Simulation summary

We ran PET-OMat-S+D3(BJ) (machine-learned potential) on BiSbTe3 (space group #160) and found that its C44 is 25.54 GPa and its Hill-averaged Poisson ratio is 0.286.
When Ga4Al3InSb8 (space group #156) is calculated with MACE-MPA-0 (machine-learned potential), the C44 is 22.05 GPa, the max. Γ phonon freq. (computed cell) is 285.7 1/cm and the mixing energy relative to GaAlSb2 and GaInSb2 in the P3m1 structure is -0.328 meV atom⁻¹.